Simulation summary

At the r²SCAN with HSE06 band edges level, a Ho antisite on the Pr site (Ho_Pr) in PrHo3S6 (P2_1/m, monoclinic) (in the growth that favours it most) shows an E_form (E_F at midgap) of 0.27 eV.
At the r²SCAN+rVV10 with HSE06 band edges level, a Hf atom occupying a Nb lattice site (Hf_Nb) in Au3NbTe4 (P-43m, cubic) (in the growth that favours it most) shows an E_form (E_F at midgap) of -0.09 eV.
At the r²SCAN+rVV10 with HSE06 band edges level, a Sn antisite on the Mg site (Sn_Mg) in Mg4SnSe6 (Cc, monoclinic) (site 4a at 0.13 0.1 0.79, in the growth that favours it most) (remark: further charges may be stable) shows an E_form (E_F at midgap) of 0.33 eV.
At the r²SCAN with HSE06 band edges level, a Mg atom occupying a Zn lattice site (Mg_Zn) in ZnCN2 (I-42d, tetragonal) (in equilibrium with the phases into which the crystal would decompose) (remark: further charges may be stable) shows an E_form (E_F at midgap) of 0.34 eV.
According to r²SCAN with HSE06 band edges, the O vacancy (V_O) in 2H delafossite CuInO2 (in the growth that favours it most) (remark: further charges may be stable) has an E_form (E_F at midgap) of 2.51 eV.
At the r²SCAN+rVV10 with HSE06 band edges level, Ti vacancy in Hf2TiS6 (C2/m) (in the growth that favours it most) shows an E_form (E_F at midgap) of 2.48 eV.
At the r²SCAN with HSE06 band edges level, a Ca antisite on the Sr site (Ca_Sr) in monoclinic double perovskite Sr2CaMoO6 (in the growth that favours it most) (remark: further charges may be stable) shows an E_form (E_F at midgap) of 0.33 eV.
At the r²SCAN with HSE06 band edges level, N on O's site in orthorhombic LaGaO3 (Pnma) (site 8d at 0.23 0.54 0.73, in the growth that favours it most) shows an E_form (E_F at midgap) of 2.08 eV.
According to r²SCAN with HSE06 band edges, N on O's site in beta-PtO2 (Pnnm) (in equilibrium with the phases into which the crystal would decompose) has an E_form (E_F at midgap) of 2.42 eV.
At the r²SCAN with HSE06 band edges level, Bi vacancy in half-Heusler YPdBi (F-43m) (in the growth that favours it most) shows an E_form (E_F at midgap) of 2.96 eV.
At the r²SCAN+rVV10 with HSE06 band edges level, a F atom occupying a Te lattice site (F_Te) in ordered Hg0.25Cd0.75Te (P-43m, cubic) (in the growth that favours it most) shows an E_form (E_F at midgap) of 1.36 eV.
According to r²SCAN with HSE06 band edges, a N antisite on the In site (N_In) in InGa2N3 (Cmc2_1, orthorhombic) (in equilibrium with the phases into which the crystal would decompose) has an E_form (E_F at midgap) of 6.46 eV.
At the r²SCAN with HSE06 band edges level, an Er atom occupying a Ca lattice site (Er_Ca) in K2Ca6Si4O15 (P2/c, monoclinic) (site 4g at 0.49 0.23 0.42, in the growth that favours it most) shows an E_form (E_F at midgap) of -0.18 eV.
According to r²SCAN+rVV10 with HSE06 band edges, Sb on S's site in Ca2Sb2S5 (P21/c) (site 4e at 0.12 0.19 0.06, in the growth that favours it most) has an E_form (E_F at midgap) of 2.23 eV.
According to r²SCAN with HSE06 band edges, the Cu vacancy (V_Cu) in Y3CuSiS7 (P6_3, hexagonal) (in the growth that favours it most) (remark: further charges may be stable) has an E_form (E_F at midgap) of -0.12 eV.
According to r²SCAN+rVV10 with HSE06 band edges, a C atom occupying a Sb lattice site (C_Sb) in ordered In0.25Al0.75Sb (P-43m, cubic) (in the growth that favours it most) has an E_form (E_F at midgap) of 1.76 eV.
According to r²SCAN+rVV10 with HSE06 band edges, the Al vacancy (V_Al) in CdAlAsSe (R3m, rhombohedral) (in the growth that favours it most) (remark: further charges may be stable) has an E_form (E_F at midgap) of 3.19 eV.
According to r²SCAN+rVV10 with HSE06 band edges, the S vacancy (V_S) in Cd4TeSe2S (I-42m, tetragonal) (in the growth that favours it most) has an E_form (E_F at midgap) of 1.21 eV.
According to r²SCAN+rVV10 with HSE06 band edges, a Ba atom occupying a Cs lattice site (Ba_Cs) in CsNaTe (P4/nmm, tetragonal) (in the growth that favours it most) has an E_form (E_F at midgap) of -0.22 eV.
According to r²SCAN with HSE06 band edges, a Ge atom occupying an As lattice site (Ge_As) in sperrylite (PtAs2) (in the growth that favours it most) has an E_form (E_F at midgap) of 0.14 eV.
According to r²SCAN with HSE06 band edges, the O vacancy (V_O) in devitrite (Na2Ca3Si6O16) (site 2i at 0.28 1.0 0.98, in the growth that favours it most) (remark: further charges may be stable) has an E_form (E_F at midgap) of 0.99 eV.
At the r²SCAN with HSE06 band edges level, a C atom occupying a N lattice site (C_N) in α-NaFeO2-type SrHfN2 (in the growth that favours it most) (remark: further charges may be stable) shows an E_form (E_F at midgap) of 2.11 eV.
At the r²SCAN+rVV10 with HSE06 band edges level, Sn on In's site in AgInTeS (Cc) (in the growth that favours it most) shows an E_form (E_F at midgap) of 0.44 eV.
At the r²SCAN with HSE06 band edges level, the Rb vacancy (V_Rb) in RbDyO2 (R-3m, rhombohedral) (in the growth that favours it most) (remark: further charges may be stable) shows an E_form (E_F at midgap) of -0.26 eV.
According to r²SCAN with HSE06 band edges, an Al atom occupying a Si lattice site (Al_Si) in SiP2O7 (P6_3/m, hexagonal) (in the growth that favours it most) (remark: further charges may be stable) has an E_form (E_F at midgap) of -0.47 eV.
According to r²SCAN+rVV10 with HSE06 band edges, a N atom occupying a S lattice site (N_S) in Nb2S9 (P-1, triclinic) (site 2i at 0.01 0.58 0.79, in the growth that favours it most) has an E_form (E_F at midgap) of 2.41 eV.
At the r²SCAN+rVV10 with HSE06 band edges level, an I atom occupying a Te lattice site (I_Te) in ScSiTe3 (P-31m, trigonal) (in the growth that favours it most) shows an E_form (E_F at midgap) of 0.86 eV.
According to r²SCAN with HSE06 band edges, Eu on Hg's site in HgBeS2 (Pna21) (in the growth that favours it most) has an E_form (E_F at midgap) of 1.01 eV.
According to r²SCAN+rVV10 with HSE06 band edges, a Cd antisite on the Te site (Cd_Te) in ordered Mg0.5Cd0.5Te (Pmn2_1, orthorhombic) (site 2a at 0 0.08 0.37, in the growth that favours it most) (remark: further charges may be stable) has an E_form (E_F at midgap) of 2.92 eV.
At the r²SCAN with HSE06 band edges level, a N atom occupying an O lattice site (N_O) in monazite-type BiPO4 (P2_1/c, monoclinic) (site 4e at 0.35 0.6 0.04, in the growth that favours it most) shows an E_form (E_F at midgap) of 1.66 eV.
At the r²SCAN with HSE06 band edges level, the Ga vacancy (V_Ga) in SrGa12O19 (P6_3/mmc, hexagonal) (site 2a at 0 0 0, in the growth that favours it most) (remark: further charges may be stable; By its imaginary polar vibration the perfect crystal would distort at 0 K, and these numbers are for the undistorted form) shows an E_form (E_F at midgap) of 3.02 eV.
At the r²SCAN with HSE06 band edges level, a Sn atom occupying a Bi lattice site (Sn_Bi) in δ-BiB3O6 (in the growth that favours it most) shows an E_form (E_F at midgap) of 0.90 eV.